We ran GGA-PBEsol on ordered In0.4Ga0.4Al0.2P (space group Cm) (remark: doubtful) and found that its effective mass of electrons is 0.11 m_e.